Zr2Ru3Sb2 (R3m); r²SCAN; density: 9.42 g/cc; atomization energy per atom: 5.75 eV atom⁻¹
K2Cr2O7 (C2/c); r2SCAN+U; density: 2.75 g/cc; energy relative to competing phases: -24 meV/atom [lab value: K2Cr2O7 (P-1): density 2680 kg/m³ (298 K)]
TlTmS2 (R-3m); r²SCAN; density: 7.16 g/cc; energy relative to competing phases: -37 meV/atom
LiPbP3O9 (P-1); r²SCAN; density: 4.21 g/cc; energy relative to competing phases: 1 meV/atom; atomization energy per atom: 5.15 eV atom⁻¹